(0001)-oriented α-Al$_2$O$_3$ with a hydroxylated surface (15.3 bridging OH sites/nm²), band of the O-H stretch of hydrogen-bonded OH bonded to two Al (one mode per cell) at the reacting site after the step O-H* + MoOCl4 → O-MoOCl3* + HCl, lateral cell size 1.4 nm² by PBEsol (remark: not checked against measurements; the product may have lower forms; rough, from few k-points) => total in-plane IR intensity per cell (both components added) 690 km/mol
Ru(0001), with a quarter layer of O in hcp hollows (2×2), Cl atom (in Cl3Hf; bonded to Hf) of the adsorbed product of the step HfCl4 → HfCl3* + Cl*, coverage 0.99 per nm² by RPBE ΔSCF on r2SCAN+rVV10 geometries (remark: not checked against measurements; the product may have lower forms) => Cl 2p3/2 binding energy shift relative to Cl bonded to Hf in gas-phase HfCl$_4$ (work function of the adsorbate-free surface added) -2.82 eV
isolated neutral Ge–Y atom pair, lowest electronic state identified by scalar-relativistic r2SCAN => HOMO level at 0.7 Å separation -3.45 eV, HOMO level at 0.8 Å separation -4.08 eV, HOMO level at 0.9 Å separation -3.86 eV, HOMO level at 1 Å separation -3.42 eV, HOMO level at 1.1 Å separation -3.01 eV, HOMO level at 1.2 Å separation -2.66 eV
amorphous InGaZnO4 of low density (5.24 g/cm³), In atom (with a share of the trapped electrons; neighbours O at 2.12, 2.27 and 2.35 Å; nearest metal Zn at 3.06 Å; 4.08 Å from the defect) at interstitial H (charge -1; as a hydroxyl; nearest metals Ga at 2.4 Å, Zn at 2.8 Å, In at 2.9 Å, Ga at 3.0 Å and Ga at 3.2 Å) by r²SCAN (remark: not checked against measurements; a learned potential made the glass; it may ionize in a larger cell; metals trap two of the electrons, and in HSE06 such forms are almost never as stable as charge +1; includes a lasting rearrangement of the glass; without the cell's charged background, about 0.2 eV higher per unit of positive charge; with the core hole its sign may differ) => In 1s BE shift (initial state only) vs. mean In BE of the defect-free film -0.22 eV, initial-state In 1s core-level shift (CLS) from the same atom's binding energy in the pristine structure -0.31 eV
CsCl-type RuSi (Pm-3m), averaged over orientations, single crystal with fully diffuse surfaces by PBEsol + a Boltzmann size-effect model (remark: not checked against measurements; its bulk resistivity comes from a calculation that missed its lab check) => line resistivity at 295 K (5 nm CD, aspect ratio 1) 36.3 μΩ-cm, line resistivity at 295 K (10 nm CD, aspect ratio 1) 20.6 μΩ-cm, line resistivity at 295 K (20 nm CD, aspect ratio 1) 12.5 μΩ-cm, line resistivity at 295 K (50 nm CD, aspect ratio 1) 7.44 μΩ-cm
atomic Cl adlayer on the Si/Ti-terminated C54-TiSi$_2$(131) surface (a < b < c), simulation cell of 1.11 nm² in the surface plane by rev-vdW-DF2 => electron work function at a surface coverage of 0.9 nm⁻² 4.92 eV, Δq$_{Bader}$ per adsorbate (mean, negative for electron gain) at 0.9 nm⁻² -0.59 e, electron work function at a surface coverage of 3.6 nm⁻² 5.71 eV, Δq$_{Bader}$ per adsorbate (mean, negative for electron gain) at 3.6 nm⁻² -0.57 e, electron work function at a surface coverage of 5.4 nm⁻² 5.67 eV, Δq$_{Bader}$ per adsorbate (mean, negative for electron gain) at 5.4 nm⁻² -0.59 e
gaseous C2HF5⁺, doublet, cation of: pentafluoroethane by ωB97X-D3(BJ) => length of the C–F bond 1.277 Å, length of the C–H bond 1.098 Å, R_C–C 2.075 Å
Pca2₁ HfO$_2$ with 12.5% Tm on cation sites, compensated by vacancies on 3.12% of O sites, 0 GPa, Hf$_{28}$Tm$_4$O$_{62}$ quasirandom supercell, single configuration by r2SCAN+rVV10 => crystal density 10.254 g/cm^3, effective polar-mode frequency 290 1/cm
t-Hf$_{0.5}$Zr$_{0.5}$O$_2$ (space group P42/nmc) co-doped with 12.5% Al and 6.25% Ce on cation sites plus 3.12% compensating V_O per O site, 0 GPa, Hf$_{13}$Zr$_{13}$Al$_4$Ce$_2$O$_{62}$ quasirandom supercell, single configuration by HSE06 (remark: not checked against measurements; the tetragonal cell is distorted, and is tetragonal only on average) => calculated band gap (counting any defect levels) 4.00 eV
single germanium solute atom on a substitutional site 1.8 Å below the (100) surface of iridium by r2SCAN+rVV10 on rescaled rev-vdW-DF2 geometries (remark: the same calculation in rev-vdW-DF2 missed its lab check on pure metals; the real surface reconstructs, unlike this one; metastable, as the impurity lies over 1 eV lower away from the site) => substitution energy E$_{sub}$ (Ge on the Ir site, elemental solid reference states) 0.34 eV, solute segregation energy (zero at the corresponding site 3.8 Å deep, negative where this site is more stable) -0.14 eV
Al (Fm-3m), Ta on Al's site at the 1/2⟨110⟩ edge dislocation, Burgers vector 1/2⟨110⟩, line along ⟨112⟩, glide plane (111), one defect per 9.8 Å of line by r2SCAN on PBEsol geometries (remark: this method missed its lab check; only the best place tried, as it's hardly bound or is repelled) => binding energy to the dislocation (positive = attractive) -0.03 eV
bare (110) face of NiAl, Cl atom (bonded to Al and 2 Ni of the surface) of reacted SiHCl3 (split into Cl2HSi (on Ni) and Cl (on Al and Ni)), θ = 1.08 nm⁻² by RPBE ΔSCF on r2SCAN+rVV10 geometries (remark: not checked against measurements; other products may be lower) => Cl 2p3/2 binding energy shift relative to Cl bonded to Si in gas-phase SiHCl$_3$ (work function of the adsorbate-free surface added) -2.98 eV